DFT results

According to HSE06 on r²SCAN geometries, the 14 Zn atoms in amorphous In-Ga-Zn oxide (In:Ga:Zn = 2:2:1) (defect-free, quenched sample 5) (remark: such values missed their lab check; a learned potential made the glass) has a mean size of the quadrupole coupling C_Q of ⁶⁷Zn (over all) of 17.6 MHz and a mean size of the quadrupole coupling C_Q of ⁶⁷Zn (over the 12 bonded to 4 O) of 18.5 MHz.
According to LAK on r²SCAN geometries, the 36 Zn atoms in amorphous indium-zinc oxide (1:1 In:Zn) (defect-free, quenched sample 3) (remark: such values missed their lab check; a learned potential made the glass) has a mean size of the quadrupole coupling C_Q of ⁶⁷Zn (over all) of 19.3 MHz, a mean size of the quadrupole coupling C_Q of ⁶⁷Zn (over the 26 bonded to 4 O) of 20.6 MHz and a mean size of the quadrupole coupling C_Q of ⁶⁷Zn (over the 10 bonded to 5 O) of 15.8 MHz.
According to r2SCAN meta-GGA, the 36 Zn atoms in amorphous In-Ga-Zn-O (In:Ga:Zn = 1:1:2) (defect-free, quenched sample 4) (remark: such values missed their lab check; a learned potential made the glass) has a mean size of the quadrupole coupling C_Q of ⁶⁷Zn (over all) of 22.6 MHz, a mean size of the quadrupole coupling C_Q of ⁶⁷Zn (over the 25 bonded to 4 O) of 22.3 MHz and a mean size of the quadrupole coupling C_Q of ⁶⁷Zn (over the 9 bonded to 5 O) of 17.6 MHz.
According to r2SCAN meta-GGA, the 24 Zn atoms in amorphous In-Ga-Zn-O (In:Ga:Zn = 3:1:2) (defect-free, quenched sample 1) (remark: such values missed their lab check; a learned potential made the glass) has a mean size of the quadrupole coupling C_Q of ⁶⁷Zn (over all) of 18.9 MHz, a mean size of the quadrupole coupling C_Q of ⁶⁷Zn (over the 21 bonded to 4 O) of 18.9 MHz and a mean size of the quadrupole coupling C_Q of ⁶⁷Zn (over the 3 bonded to 5 O) of 18.6 MHz.
At the r2SCAN meta-GGA level, the 36 Zn atoms in amorphous In-Ga-Zn-O (In:Ga:Zn = 5:1:6) (defect-free, quenched sample 2) (remark: such values missed their lab check; a learned potential made the glass) shows a mean size of the quadrupole coupling C_Q of ⁶⁷Zn (over all) of 20.6 MHz, a mean size of the quadrupole coupling C_Q of ⁶⁷Zn (over the 29 bonded to 4 O) of 21.4 MHz and a mean size of the quadrupole coupling C_Q of ⁶⁷Zn (over the 7 bonded to 5 O) of 17.0 MHz.
At the r2SCAN meta-GGA level, the 24 Zn atoms in InGaZnO4 (amorphous, low density, 5.24 g/cm³) (defect-free, quenched sample 4) (remark: such values missed their lab check; a learned potential made the glass) shows a mean size of the quadrupole coupling C_Q of ⁶⁷Zn (over all) of 24.7 MHz and a mean size of the quadrupole coupling C_Q of ⁶⁷Zn (over the 21 bonded to 4 O) of 21.9 MHz.
According to LAK on r²SCAN geometries, the 14 Zn atoms in amorphous In-Ga-Zn oxide (In:Ga:Zn = 3:1:1) (defect-free, quenched sample 2) (remark: such values missed their lab check; a learned potential made the glass) has a mean size of the quadrupole coupling C_Q of ⁶⁷Zn (over all) of 20.3 MHz, a mean size of the quadrupole coupling C_Q of ⁶⁷Zn (over the 9 bonded to 4 O) of 20.3 MHz and a mean size of the quadrupole coupling C_Q of ⁶⁷Zn (over the 5 bonded to 5 O) of 20.2 MHz.
According to r2SCAN meta-GGA, amorphous In-Ga-Zn-O (In:Ga:Zn = 2:1:1) (defect-free) (remark: such values missed their lab check; a learned potential made the glass) has a mean size of the quadrupole coupling C_Q of ⁶⁷Zn (highest of 7 quenched samples) of 26.0 MHz, a scatter (1σ) of the mean size of the quadrupole coupling C_Q of ⁶⁷Zn (over 7 quenched samples) of 2.3 MHz, a mean size of the quadrupole coupling C_Q of ⁷¹Ga (mean over 7 quenched samples) of 15.9 MHz, a mean size of the quadrupole coupling C_Q of ⁷¹Ga (lowest of 7 quenched samples) of 13.9 MHz, a mean size of the quadrupole coupling C_Q of ⁷¹Ga (highest of 7 quenched samples) of 17.1 MHz and a scatter (1σ) of the mean size of the quadrupole coupling C_Q of ⁷¹Ga (over 7 quenched samples) of 1.1 MHz.
According to r²SCAN with semicore states, the 54 Zn atoms in amorphous indium-zinc oxide (1:3 In:Zn) (defect-free, quenched sample 3) (remark: such values missed their lab check; a learned potential made the glass) has a mean size of the quadrupole coupling C_Q of ⁶⁷Zn (over all) of 21.8 MHz, a mean size of the quadrupole coupling C_Q of ⁶⁷Zn (over the 41 bonded to 4 O) of 21.9 MHz and a mean size of the quadrupole coupling C_Q of ⁶⁷Zn (over the 11 bonded to 5 O) of 16.2 MHz.
At the LAK on r²SCAN geometries level, the 24 Zn atoms in amorphous In-Ga-Zn oxide (In:Ga:Zn = 4:2:3) (defect-free, quenched sample 4) (remark: such values missed their lab check; a learned potential made the glass) shows a mean size of the quadrupole coupling C_Q of ⁶⁷Zn (over all) of 23.1 MHz, a mean size of the quadrupole coupling C_Q of ⁶⁷Zn (over the 20 bonded to 4 O) of 24.2 MHz and a mean size of the quadrupole coupling C_Q of ⁶⁷Zn (over the 4 bonded to 5 O) of 17.4 MHz.
According to r2SCAN meta-GGA, the 48 Zn atoms in amorphous In-Ga-Zn-O (In:Ga:Zn = 1:1:4) (defect-free, quenched sample 1) (remark: such values missed their lab check; a learned potential made the glass) has a mean size of the quadrupole coupling C_Q of ⁶⁷Zn (over all) of 18.9 MHz, a mean size of the quadrupole coupling C_Q of ⁶⁷Zn (over the 38 bonded to 4 O) of 18.8 MHz and a mean size of the quadrupole coupling C_Q of ⁶⁷Zn (over the 9 bonded to 5 O) of 16.3 MHz.
At the LAK on r²SCAN geometries level, the 12 Zn atoms in amorphous In-Ga-Zn-O (In:Ga:Zn = 4:1:1) (defect-free, quenched sample 1) (remark: such values missed their lab check; a learned potential made the glass) shows a mean size of the quadrupole coupling C_Q of ⁶⁷Zn (over all) of 22.7 MHz and a mean size of the quadrupole coupling C_Q of ⁶⁷Zn (over the 9 bonded to 4 O) of 23.1 MHz.
At the HSE06 on r²SCAN geometries level, the 24 Zn atoms in amorphous indium-zinc oxide (2:1 In:Zn) (defect-free, quenched sample 1) (remark: such values missed their lab check; a learned potential made the glass) shows a mean size of the quadrupole coupling C_Q of ⁶⁷Zn (over all) of 20.9 MHz, a mean size of the quadrupole coupling C_Q of ⁶⁷Zn (over the 18 bonded to 4 O) of 22.4 MHz and a mean size of the quadrupole coupling C_Q of ⁶⁷Zn (over the 6 bonded to 5 O) of 16.6 MHz.
According to r2SCAN meta-GGA, the 36 Zn atoms in amorphous In-Ga-Zn-O (In:Ga:Zn = 2:1:3) (defect-free, quenched sample 1) (remark: such values missed their lab check; a learned potential made the glass) has a mean size of the quadrupole coupling C_Q of ⁶⁷Zn (over all) of 23.1 MHz, a mean size of the quadrupole coupling C_Q of ⁶⁷Zn (over the 30 bonded to 4 O) of 21.4 MHz and a mean size of the quadrupole coupling C_Q of ⁶⁷Zn (over the 4 bonded to 5 O) of 22.3 MHz.
According to LAK on r²SCAN geometries, the 24 Zn atoms in amorphous gallium-zinc oxide (2:1 Ga:Zn) (defect-free, quenched sample 1) (remark: such values missed their lab check; a learned potential made the glass) has a mean size of the quadrupole coupling C_Q of ⁶⁷Zn (over all) of 22.2 MHz, a mean size of the quadrupole coupling C_Q of ⁶⁷Zn (over the 18 bonded to 4 O) of 21.3 MHz and a mean size of the quadrupole coupling C_Q of ⁶⁷Zn (over the 4 bonded to 5 O) of 21.0 MHz.
According to LAK on r²SCAN geometries, the 12 Zn atoms in amorphous indium-zinc oxide (5:1 In:Zn) (defect-free, quenched sample 2) (remark: such values missed their lab check; a learned potential made the glass) has a mean size of the quadrupole coupling C_Q of ⁶⁷Zn (over all) of 19.4 MHz, a mean size of the quadrupole coupling C_Q of ⁶⁷Zn (over the 8 bonded to 4 O) of 19.8 MHz and a mean size of the quadrupole coupling C_Q of ⁶⁷Zn (over the 4 bonded to 5 O) of 18.6 MHz.